| Crystal | System | Theory | Remark | Thermochemical threshold energy at 0 K [eV] |
|---|---|---|---|---|
| SiF3O⁻ + SiF3 channel of dissociative attachment to (SiF3)2O in the gas phase | parent molecule: hexafluorodisiloxane | PBE0-D3(BJ)//ωB97X-D3(BJ) | not checked against measurements | 1.88 |